First-principles data

r2SCAN+rVV10 run on V5Si3 (P63/mcm), point defect As_{Si}, 1 in 12 finished: ΔE_sub = 0.13 eV
LDA run on VRh3 (Pm-3m), Hf substituting for V, 1 in 8 finished: ΔE_sub = -1.44 eV
GGA-PBEsol run on NbCrPt6 (P4/mmm), Fe substituting for Cr, 1 in 4 finished: ΔE_sub = 0.19 eV
HSE run on La2ScIr4Ga3 (C222), point defect Sr_{La}, 1 in 6 finished: ΔE_sub = 1.09 eV
HSE run on Ru2B3 (P63/mmc), O substituting for B (6-fold site), 1 in 24 finished: ΔE_sub = 3.29 eV
GGA-PBEsol run on In6N2P3As (Cm), point defect Si_{As}, 1 in 4 finished: ΔE_sub = 1.53 eV
rev-vdW-DF2 run on SnGe4Si (P1), point defect As_{Sn} (next to 2 Ge and 2 Si), 1 in 4 (remark: doubtful: it includes the strain energy of another functional's geometry) finished: ΔE_sub = 0.24 eV
SCAN run on Sc2GaAlN4 (P2/m), Cd substituting for Al, 1 in 4 (remark: doubtful: it includes the strain energy of another functional's geometry) finished: ΔE_sub = 5.68 eV
PET-OMat-S (machine-learned potential) run on Al8Si (I4/mmm), point defect Cd_{Al} (next to 10 Al and 2 Si), 1 in 64 finished: ΔE_sub = 0.73 eV
r2SCAN+D4 run on ThCdNAs (R-3m), C substituting for N, 1 in 8 finished: ΔE_sub = 3.94 eV
GGA-PBEsol run on Fe4PtNi3 (P4/mmm), point defect Zn_{Ni} (site 1 of 3), 1 in 12 finished: ΔE_sub = 0.14 eV
r²SCAN run on stannite-type Cu2ZnSiTe4, point defect Nb_{Zn}, 1 in 4 finished: ΔE_sub = 1.95 eV